Calculated properties

r2SCAN+rVV10 run on tetragonal CuGaGeTe4 (I-4), (100)-oriented surface, terminated by 2 Te, with CuGaGe beneath finished: surface formation energy = 0.49 J/m^2
r2SCAN+U run on orthorhombic F2GeO4V2 (Pnma), (010)-oriented surface, F-terminated, with VO beneath finished: atom-projected moment m of the V atoms closest to the surface = 1.39 μ_B
r2SCAN with HSE06 band edges run on monoclinic PRuSe (P2_1/c), V_Ru center, under the most favorable growth conditions for the defect (remark: further charges may be stable) finished: defect formation energy E^f for a mid-gap Fermi level = 2.51 eV
r2SCAN+rVV10 with HSE06 band edges run on rhombohedral NdS2Tl (R-3m), S_Tl center (remark: 4f levels left out) finished: (0/-) level relative to the valence band maximum = 0.01 eV, (0/-) level's depth below the conduction band minimum = 2.15 eV